{"formula": "ZrNb2Al", "sg": "P4/mmm", "case": "neutral Zr vacancy, 32-atom cell, from the pure elements", "xc": "r²SCAN", "E_f [eV]": 3.09}
{"formula": "BaIr2Ga9", "sg": "P6/mmm", "case": "neutral Ba-on-Ir antisite, 24-atom cell, from the pure elements", "xc": "HSE", "remark": "doubtful: it includes the strain energy of another functional's geometry", "E_f [eV]": 10.98}
{"formula": "CrMnFeGa", "sg": "F-43m, No. 216", "case": "neutral H_i center, 32-atom cell, from the pure elements", "xc": "PET-OMat-S (machine-learned potential)", "E_f [eV]": 0.65}
{"formula": "Ti3AgAl4", "sg": "P2/m, No. 10", "case": "neutral Vac_Ti center (next to 8 Al and 4 Ti), 32-atom cell, from the pure elements", "xc": "HSE", "remark": "doubtful: it includes the strain energy of another functional's geometry", "E_f [eV]": 1.91}
{"formula": "RbKSn2Bi2", "sg": "P3m1, No. 156", "case": "neutral Vac_Sn center (site 1 of 2), 24-atom cell, from the pure elements", "xc": "GGA-PBEsol", "remark": "doubtful", "E_f [eV]": 1.23}
{"formula": "ZrCuSn", "sg": "P6_3mc, No. 186", "case": "neutral Vac_Cu center, 36-atom cell, from the pure elements", "xc": "r²SCAN", "E_f [eV]": 0.35}
{"formula": "Zn7S6Te", "sg": "R3m, No. 160", "case": "neutral Vac_S center (site 4 of 6), 42-atom cell, from the pure elements", "xc": "r²SCAN", "E_f [eV]": 4.19}
{"formula": "Sc4GeSe3", "sg": "I4/mmm, No. 139", "case": "neutral Vac_Se center (site 1 of 2), 32-atom cell, from the pure elements", "xc": "vdW-DF-C09", "remark": "doubtful: it includes the strain energy of another functional's geometry", "E_f [eV]": 4.39}
{"formula": "ScIn", "sg": "P4/mmm, No. 123", "case": "neutral Sc_In center, 32-atom cell, Sc-rich", "xc": "HSE", "remark": "doubtful: it includes the strain energy of another functional's geometry", "E_f [eV]": -0.04}
{"formula": "Nb7Pt", "sg": "R-3m", "case": "neutral Nb vacancy (site 2 of 3), 32-atom cell, Pt-rich", "xc": "GGA-PBEsol", "E_f [eV]": 2.51}
{"formula": "MgCo", "sg": "Fd-3m, No. 227", "case": "neutral Vac_Co center (site 1 of 2), 24-atom cell, Co-rich", "xc": "DFT-LDA", "remark": "doubtful: it includes the strain energy of another functional's geometry", "E_f [eV]": 2.30}
{"formula": "InGa6As4Sb3", "sg": "P1", "case": "neutral As vacancy (site 4 of 4), 28-atom cell, from the pure elements", "xc": "r²SCAN+rVV10", "remark": "doubtful", "E_f [eV]": 2.75}
{"formula": "Na2YAgI6", "sg": "R3, No. 146", "case": "neutral Na_i center, 30-atom cell, from the pure elements", "xc": "GGA-PBEsol", "E_f [eV]": -0.24}
{"formula": "Mg5LaAg4", "sg": "P4/mmm, No. 123", "case": "neutral Vac_Ag center (site 2 of 2), 40-atom cell, from the pure elements", "xc": "GGA-PBEsol", "E_f [eV]": 0.88}
{"formula": "GaBAsSb", "sg": "Pmm2, No. 25", "case": "neutral Sb_Ga center, 32-atom cell, from the pure elements", "xc": "PET-MAD-S 1.6 (machine-learned potential)", "E_f [eV]": 2.53}
{"formula": "Ca2PdCu4Ge3", "sg": "P-4m2, No. 115", "case": "neutral Vac_Ge center (5-fold site), 30-atom cell, from the pure elements", "xc": "mBEEF", "remark": "doubtful: it includes the strain energy of another functional's geometry", "E_f [eV]": 1.02}
{"formula": "TiNi2Te3", "sg": "P2_1/m, No. 11", "case": "neutral Ti_Ni center (8-fold site), 24-atom cell, from the pure elements", "xc": "PET-OMat-S (machine-learned potential)", "remark": "doubtful: it includes the strain energy of another functional's geometry", "E_f [eV]": -0.58}
{"formula": "CaYRh2", "sg": "P4/mmm, No. 123", "case": "neutral Vac_Rh center, 32-atom cell, from the pure elements", "xc": "r²SCAN+rVV10", "E_f [eV]": 1.01}
{"formula": "TaVAl", "sg": "Imma, No. 74", "case": "neutral Ta_V center, 36-atom cell, from the pure elements", "xc": "HSE", "remark": "doubtful: it includes the strain energy of another functional's geometry", "E_f [eV]": 0.47}
{"formula": "GeSi8C", "sg": "Cm, No. 8", "case": "neutral Vac_C center, 60-atom cell, from the pure elements", "xc": "r²SCAN", "E_f [eV]": 1.30}
{"formula": "ScHf3N4", "sg": "Pm-3m", "case": "neutral N vacancy (next to 6 Hf), 32-atom cell, from the pure elements", "xc": "SCAN+rVV10", "remark": "doubtful: it includes the strain energy of another functional's geometry", "E_f [eV]": 4.10}
{"formula": "HgTeSe2", "sg": "C2/m, No. 12", "case": "neutral Vac_Te center, 36-atom cell, from the pure elements", "xc": "PET-OMat-S+D3(BJ) (machine-learned potential)", "E_f [eV]": 0.84}
{"formula": "PdSbF6", "sg": "Fm-3m", "case": "neutral Sb vacancy, 32-atom cell, from the pure elements", "xc": "PET-MAD-S 1.6 (machine-learned potential)", "E_f [eV]": 8.18}
{"formula": "Heusler ZrAu2In", "case": "neutral H_i center, 32-atom cell, from the pure elements", "xc": "GGA-PBEsol", "remark": "doubtful", "E_f [eV]": 0.97}